DFT results

When the band of the antisymmetric Si-O stretch of O bonded to two Si (one mode per cell) at the reacting site after the step O-SiMe3* + SiH2Cl2 → O-SiH2Cl* + SiMe3Cl (earlier: SiMe3(NMe2) binds at O-H and loses NMe2 as HNMe2) on (101)-oriented alpha-cristobalite SiO2 with 4.9 Q3 Si-OH surface sites per nm² (1.6 nm² supercell) is calculated with GGA-PBEsol (remark: such values missed their lab check in r2SCAN+rVV10; the product may have lower forms), the harmonic wavenumber is 1145 cm-1.